{"formula": "hcp Rh", "sg": "P63/mmc", "case": "(10-11) surface, 12.3 Å film", "xc": "DFT (PBE)", "density of states within about 0.2 eV of the Fermi level [states/eV per atom]": 1.684}
{"formula": "HfO2", "sg": "No. 137", "case": "(100) slab, slab thickness = 3.6 Å", "xc": "AM05", "electron affinity [eV]": 2.1, "experiment": "HfO2 (phase not stated): electron affinity 2.7 eV"}
{"formula": "NiAs-type FeSe", "case": "(11-20) slab, slab thickness = 5.7 Å", "xc": "DFT (PBE)", "mean distance to the nearest neighbour [Å]": 2.359, "distance between the film's outermost nuclei [Å]": 3.951, "shortest distance between two atoms [Å]": 2.323}
{"formula": "GaAl2As3", "sg": "Imm2", "case": "(010) surface, 12.2 Å film", "xc": "SCAN", "remark": "doubtful: it includes the strain energy of another functional's geometry", "surface energy [J/m²]": 0.9}
{"formula": "AgAuO", "sg": "Cmme", "case": "Ni substituting for Au, 1 in 8", "xc": "DFT (PBEsol)", "net spin moment of the cell [μB]": 0.926, "largest spin moment on one atom [μB]": 0.662}
{"formula": "Ca3SiO", "sg": "No. 74", "xc": "PBEsol+D3(BJ)", "remark": "doubtful: it includes the strain energy of another functional's geometry", "formation energy [eV per atom]": -1.7}
{"formula": "defect chalcopyrite MnGa2S4", "xc": "RPBE", "largest spin moment on one atom [μB]": 4.455}
{"formula": "AuCuSn8", "sg": "No. 21", "case": "substitutional Li impurity at the Cu site (Li_Cu), 1 out of 4", "xc": "DFT (PBE)", "lattice constant a [Å]": 6.484, "lattice constant b [Å]": 12.23, "lattice constant c [Å]": 6.463, "mean distance from the doped site to its 8 nearest neighbours [Å]": 2.862, "change in volume per atom [%]": 0.273}
{"formula": "NiCu2Al3", "sg": "P-3m1", "case": "(10-10) surface, 10.7 Å film", "xc": "DFT (PBEsol)", "surface energy [J/m²]": 1.6}
{"formula": "CoNiTi2O6", "sg": "No. 146", "xc": "DFT (PBEsol)", "remark": "not the ground state", "highest zone-centre vibration of the computed cell [cm⁻¹]": 649.9, "largest spin moment on one atom [μB]": 2.381, "energy of mixing from NiTiO3 and CoTiO3 in the R-3 structure [meV/atom]": 14.26}
{"formula": "Si2C", "sg": "Fd-3m", "case": "(001) surface, 8.1 Å film", "xc": "r2SCAN meta-GGA", "surface energy [J/m²]": 0.7}
{"formula": "RuNi6Al7", "sg": "No. 123", "case": "substitutional Fe impurity at the Ni site (Fe_Ni) (site 1 of 3), 8.33% Fe doping", "xc": "DFT (PBE)", "density of states within about 0.4 eV of the Fermi level [states/eV per atom]": 0.478, "spin polarisation near the Fermi level [%]": 1.08, "net spin moment of the cell [μB]": 1.079, "largest spin moment on one atom [μB]": 0.930}